DFT results

At the r2SCAN+rVV10 level, tetragonal CsCuHg₅As₄Se₁₂ (I4̄) shows a density of 6.31 g/cm³, an energy above competing phases of -20 meV/atom and a cohesive energy of 2.64 eV/atom.

At the an independent-particle absorption spectrum (r2SCAN, shifted to G0W0's gap) level, LiCa3Mg5P5S (P3m1) (gap: G0W0, wavelength: 589, thickness: 500) shows a theoretical height of the onset of absorption above the band gap of 2.11 eV, a refractive index at 589 nm of 2.57 and a birefringence at 589 nm of 0.034.